Computed values

formula; case; method; remark; adsorption energy for molecular (undissociated) adsorption, negative if favorable [eV]
Ru (0001), bare; "bis(2,4-dimethylpentadienyl)ruthenium adsorbed on a full inhibitor layer of (dimethylamino)trimethylsilane (bound by SiMe3(NMe2) → SiC5H14N* + ½ H2; 1.9 per nm²), 1.57 nm² periodic slab model"; r2SCAN+rVV10; not checked against measurements; -0.70
0.50 ML O/W(110) in the (2×1) phase (3-fold hollow sites); tricarbonyl(trimethylenemethane)ruthenium adsorbed, 1.13 nm² periodic slab model; RPBE//r2SCAN+rVV10; "not checked against measurements; a bond of the adsorbed molecule is much longer than in the gas; a lower, reacted state exists"; 1.39
Cu (110), bare; "bis(ethylcyclopentadienyl)ruthenium adsorbed on a full inhibitor layer of (dimethylamino)trimethylsilane (bound by SiMe3(NMe2) → SiC5H14N* + ½ H2; 1.9 per nm²), less one molecule per cell,, 1.08 nm² periodic slab model"; optB88-vdW//r2SCAN+rVV10; not checked against measurements; -1.36
methylated amorphous SiO2 (a model of SiOCH), with 2.8 Si-CH3 and 1.4 OH per nm²; "H2 adsorbed on a full inhibitor layer of (dimethylamino)dimethyl(octyl)silane (bound by SiMe2(nOct)(NMe2) + H* → SiC10H23* + C2H7N; 0.7 per nm²), 1.45 nm² cell"; HSE06-D3(BJ)//r2SCAN+rVV10; "r2SCAN+rVV10 missed its lab check on layers' densities and losses; one patch of a glass that a learned potential made; the slab may have a lower form"; -0.10